Calculated properties

cubic Rb3 Ta1 Te4 in #217, +3.6% biaxial strain in the (001) plane by r2SCAN+rVV10 => electron effective mass 0.83 mₑ
Sn3SSe5 in Cm by rev-vdW-DF2 (remark: doubtful) => electron effective mass 0.28 mₑ
tetragonal Bi1 Cs1 Sr1 in #129, at 1 GPa by PBEsol+D3(BJ) => electron effective mass 0.17 mₑ
trigonal As4 Li2 Mg2 Sr3 in #164 by WC => electron effective mass 0.35 mₑ